First-principles data

[r²SCAN] Zr₆RuIn(10-10) (space group R-3, no. 148), thickness t = 7.0 Å: density of states within about 0.2 eV of the Fermi level = 1.165 states/eV per atom
[PBEsol+DMFT] Ta3Co4Ge2Si2 (space group Immm): theoretical band gap = 0.0 eV
[HSE] Hg7ZnTe8 (space group Pm), As substituting for Te (site 4 of 8), 1 in 16 (remark: doubtful: it includes the strain energy of another functional's geometry): substitution energy = 1.2 eV
[r²SCAN] In₄P₃As (space group P-4m2, no. 115), neutral point defect Va_In (next to 4 P), 32-atom supercell (remark: doubtful): net spin moment of the cell = 0.917 μB
[HLE17] Cs₂NaScH₆(110) (space group Fm-3m, no. 225), thickness t = 12.5 Å: ionization energy = 6.2 eV
[rev-vdW-DF2] NiTeBr (space group P-1): density of states within about 0.4 eV of the Fermi level = 0.788 states/eV per atom
[r²SCAN] Fe₅Co₆Al(001) (space group Immm, no. 71), thickness t = 17.9 Å: density of states within about 0.2 eV of the Fermi level = 0.316 states/eV per atom, spin polarisation near the Fermi level = -7.74 %, largest spin moment on one atom = 3.145 μB
[HSE] Ba₃Lu₂O₆(101) (space group I4/mmm, no. 139), thickness t = 8.4 Å: ionization energy = 5.0 eV
[r²SCAN+rVV10] Bi2Te3-type In₂Te₃, point defect Na_In, on 1 of 14 sublattice sites (remark: doubtful: the cells may differ in a second way, such as a distortion that only some of them made, so their differences needn't come from the stated change): lattice constant c = 29.09 Å, change in volume per atom = 1.083 %
[SCAN+rVV10] AlSnS₂(11-20) (space group R-3m, no. 166), thickness t = 8.6 Å: work function = 5.4 eV
[GGA-PBEsol] Y₂ScN₃ (space group Cmc2₁, no. 36), neutral point defect Cuᵢ, pure-element reservoirs, 36-atom supercell: defect formation energy = 2.6 eV
[MS-PBEl] Cd₂Au₂InSn (space group P-4m2, no. 115): density of states within about 0.4 eV of the Fermi level = 0.347 states/eV per atom